tetragonal ScZrIn (I4mm) by N12 → mean atomic volume 22.3 Å³ per atom